First-principles data

DFT (PBEsol) gives ordered Ga1.5Al0.5O3 (Cm, #8) (+3% axial strain in the [001] direction) an energy difference ΔE with respect to the unstrained lattice of 6.339 meV/atom and a uniaxial tensile stress (negative in compression) of 6.690 GPa.

DFT (PBEsol) gives P2 Ta1 V1 (C2, #5) ((001) in-plane biaxial strain of +0.5%) an energy difference ΔE with respect to the unstrained lattice of 0.974 meV/atom and a half-trace of the in-plane stress tensor (compression negative) of 2.257 GPa.